Compound & Symmetry & System & Method & Remark & Result \\
\hline
MgTiIrZn & #216 & - & BLYP & - & lowest optical phonon at the zone centre (negative if imaginary) 95.04 cm⁻¹ \\
Ti3Au & #123 & (001) in-plane biaxial strain of -1% & BEEF-vdW & without LO-TO splitting & highest zone-center phonon 273 cm-1 \\
CH3Cl & Cmc21 & - & PBEsol+D3(BJ) & without LO-TO splitting & highest zone-center phonon 3087 cm-1 \\
Zn4SSeTe2 & Cm & -1.5% uniaxial strain along [010] & N12 & - & energy relative to the unstrained cell 1.454 meV/atom; uniaxial stress, positive in tension -1.134 GPa \\
AgZnSbO4 & I-4 & on the lattice of AgZnAsO4 & r²SCAN & - & mean distance to the nearest neighbour 1.943 Å; mean distance from the Sb site to its 4 nearest neighbours 1.875 Å \\
Ca2Au2PSb & P3m1 & at 2 GPa & GGA-PBEsol & - & density of states within about 0.2 eV of the Fermi level 0.079 states/eV per atom \\
V3C2N & #71 & (001) in-plane biaxial strain of +1% & MACE-MPA-0 (machine-learned potential) & - & lowest optical phonon at the zone centre (negative if imaginary) 108.2 cm⁻¹ \\
Sr2LuAsO6 & Fm-3m & - & AM05 & - & volume 13 Å³/atom \\
Ba2AgAs & #225 & - & GGA-PBEsol & - & shear modulus (Hill average) 22.36 GPa; Young's modulus (Hill average) 55.71 GPa; elastic constant C11 69.59 GPa; elastic constant C12 20.00 GPa; elastic constant C44 20.87 GPa; Poisson's ratio (Hill average) 0.246 \\
KNaCdS2 & P2/c & on the lattice of KAgCdS2 & GGA-PBEsol & - & calculated smallest direct gap 1.623 eV \\
MoIrZn & #99 & - & GGA-PBEsol & - & bulk modulus 216 GPa \\
ordered ReS0.75Se1.25 & #156 & - & HSE06+D3(BJ) & - & bulk modulus 70 GPa \\
ZnSiAs2 & #122 & lattice fixed to that of ZnSiP2 & GGA-PBEsol & without LO-TO splitting & highest zone-center phonon 458 cm-1 \\
AuCuAl & P3m1 & on the lattice of AuCuZn & r2SCAN+SOC & - & density of states within about 0.2 eV of the Fermi level 0.227 states/eV per atom; mean Fermi velocity 10.64 10⁵ m/s \\
SbVO4 & I41/amd & - & r²SCAN & - & formation energy -2.0 eV/atom \\
Na2HOCl & #11 & - & r²SCAN & - & volume 15 Å³/atom \\